Calculated properties

We ran transition-state theory with Eckart tunneling on PW6B95-D3(BJ)//ωB97X-D3(BJ) on the gas-phase protolysis Ru(EtCp)(dmpd) + HCOOH → Ru(EtCp)(HCOO) + Hdmpd (Hdmpd: 2,4-dimethyl-1,3-pentadiene, dmpd: 2,4-dimethylpentadienyl) (remark: the same calculation in ωB97M-V missed its lab check on rates; part of the path wasn't followed, so the barrier may be higher) and found that its log10 k_HPL at 100 °C (k in cm³/molecule/s) is -25.3, its log10 k_HPL at 200 °C (k in cm³/molecule/s) is -23.2, its log10 k_HPL at 300 °C (k in cm³/molecule/s) is -21.7 and its log10 k_HPL at 400 °C (k in cm³/molecule/s) is -20.7.